{"formula": "aluminum nitride AlN", "case": "(Ca_Al + Zn_Al) complex, charge +1, spin 3/2, about Cs symmetry, nucleus: Ca with 5 N at 2.19 to 2.74 Å, part of the defect, 2.22 Å from the atom with the most spin", "xc": "HSE06", "remark": "a state with opposed spins is lower; the ground state is unsure", "quadrupole coupling eQVzz/h of ⁴³Ca [MHz]": 3.56, "field-gradient asymmetry η": 0.70, "net spin on the atom (in its Voronoi cell) [electrons]": 0.126, "net s spin on the atom (in its PAW sphere) [electrons]": 0.025, "net p spin on the atom (in its PAW sphere) [electrons]": 0.025, "net d spin on the atom (in its PAW sphere) [electrons]": 0.088}
{"formula": "monoclinic Ga₂O₃", "case": "(Ca_Ga + Ti_Ga) complex, charge +1, spin 1/2, on the Ga site with 6 O at a mean 2.00 Å and the Ga site with 6 O at a mean 2.00 Å, about C1 symmetry, nucleus: Ca with 6 O at 2.14 to 2.30 Å, part of the defect, 2.3 Å from the atom with the most spin", "xc": "DD-PBE0 on HSE06 geometries", "remark": "the sign means little, as η is near 1", "quadrupole coupling eQVzz/h of ⁴³Ca [MHz]": -3.92}
{"formula": "monoclinic HfO₂", "sg": "P2₁/c", "case": "(Ca_Hf + Ta_Hf) complex, charge 0, spin 1/2, about C1 symmetry, nucleus: Ca with 7 O at 2.25 to 2.37 Å, part of the defect, 2.35 Å from the atom with the most spin", "xc": "r2SCAN on HSE06 geometries", "remark": "this charge is never the stable one", "quadrupole coupling eQVzz/h of ⁴³Ca [MHz]": -3.31, "net spin on the atom (in its Voronoi cell) [electrons]": 0.014}
{"formula": "bixbyite Y₂O₃", "case": "(Ca_Y + Zr_Y) complex, charge -1, spin 1/2, on the Y site with 6 O at a mean 2.28 Å and the Y site with 6 O at a mean 2.28 Å, about C1 symmetry, nucleus: Ca with 6 O at 2.35 to 2.44 Å, part of the defect, 3.57 Å from the atom with the most spin", "xc": "r2SCAN on HSE06 geometries", "quadrupole coupling eQVzz/h of ⁴³Ca [MHz]": -4.13, "net spin on the atom (in its Voronoi cell) [electrons]": 0.001}